DFT results

crystal & space group & functional & result \\
\hline
HfPd$_{2}$Al & No. 194 & GAM & density of states within about 0.2 eV of the Fermi level 0.588 states/eV per atom \\
ordered AgTe$_{0.5}$S$_{0.5}$ & No. 36 & HSE06 & density of states within about 0.2 eV of the Fermi level 0.052 states/eV per atom \\
Y$_{2}$PdSn & No. 38 & SCAN & density of states within about 0.2 eV of the Fermi level 0.562 states/eV per atom; mean Fermi velocity 3.603 10⁵ m/s \\
HfTi$_{3}$CN$_{3}$ & No. 221 & r2SCAN & density of states within about 0.2 eV of the Fermi level 0.345 states/eV per atom \\